First-principles data

| crystal | space group | case | functional | remark | vertical optical ionization energy, electron to the conduction band, initial charge state -2 [eV] |
|---|---|---|---|---|---|
| monoclinic HfO2 | P21/c | C on O's site next to a vacancy of O, on the O site with 4 Hf neighbours at a mean 2.20 Å and the O site with 3 Hf neighbours at a mean 2.08 Å, net spin 1 μB at charge -1 and 0 μB at charge -2, in a metastable form at charge -2 | HSE06 hybrid DFT | such energies were too low in their lab check | 1.74 |